When Sr on Hf's site next to Ta on Hf's site in HfO2 (Pca21) (charge -2, spin 1/2, about C1 symmetry, nucleus: Hf with 7 O at 2.03 to 2.25 Å, 3.37 Å from the atom with the most spin) is calculated with DFT-HSE06 (remark: hardly checked against measurements for such a metal; the electron may be partly the host's own; the isotropic part lacks core polarization), the isotropic hyperfine coupling constant of ¹⁷⁷Hf is 8.22 MHz and the axial part (A∥ − A$_{iso}$)/2 of the ¹⁷⁷Hf hyperfine tensor is -0.29 MHz.